Simulation summary

At the r2SCAN+rVV10 level, orthorhombic Pca2_1 ZrO2 with La and Ge on 6.25% and 3.12% of the cation sites and compensating V_O on 1.56% of the O sites (stress-free, Zr29La2GeO63 SQS supercell, one configuration) shows an effective number of nearest neighbors of La of 7.0, an average length of bonds to La of 2.396 angstrom, an effective number of nearest neighbors of Zr of 6.5, an average length of bonds to Zr of 2.142 angstrom, an effective number of nearest neighbors of Ge of 4.0 and an average length of bonds to Ge of 1.804 angstrom.
At the r2SCAN+rVV10 level, La,Al-codoped m-HfO2 (P21/c), 3.12% La and 3.12% Al per cation site, compensating V_O on 1.56% of O sites (stress-free, Hf30LaAlO63 SQS supercell, one configuration) shows an effective number of nearest neighbors of La of 5.8, an average length of bonds to La of 2.361 angstrom, an effective number of nearest neighbors of Hf of 6.6, an average length of bonds to Hf of 2.121 angstrom, an effective number of nearest neighbors of Al of 5.4 and an average length of bonds to Al of 1.958 angstrom.
According to r2SCAN+rVV10, Pca2₁ Hf0.5Zr0.5O2 with 6.25% La on cation sites, compensated by vacancies on 1.56% of O sites ((111) epitaxial film, +3% biaxial strain, alloy modeled by one Hf15Zr15La2O63 SQS) has an effective number of nearest neighbors of La of 6.6, an average length of bonds to La of 2.420 angstrom, an effective number of nearest neighbors of Hf of 6.5, an average length of bonds to Hf of 2.141 angstrom, an effective number of nearest neighbors of Zr of 6.2 and an average length of bonds to Zr of 2.144 angstrom.
At the r2SCAN+rVV10 level, tetragonal (P42/nmc) ZrO2 with La on 12.5% of the cation sites and Nb on 12.5% of the cation sites (stress-free, one quasi-random Zr24La4Nb4O64 cell) shows an effective number of nearest neighbors of La of 7.9, an average length of bonds to La of 2.428 angstrom, an effective number of nearest neighbors of Zr of 6.6, an average length of bonds to Zr of 2.157 angstrom, an effective number of nearest neighbors of Nb of 4.4 and an average length of bonds to Nb of 1.918 angstrom.